Simulation summary

low-density amorphous InGaZnO₄ (5.53 g/cm³), O atom (bonded to 4 In; 3.97 Å from the defect) at interstitial H (charge +1; as a hydroxyl; nearest metals Ga at 2.4 Å, In at 2.7 Å, Ga at 2.8 Å, Zn at 2.9 Å and In at 3.5 Å)
functional: HSE06 on r2SCAN geometries
remark: such values missed their lab check; a learned potential made the glass
quadrupole coupling C_Q of ¹⁷O: 2.31 MHz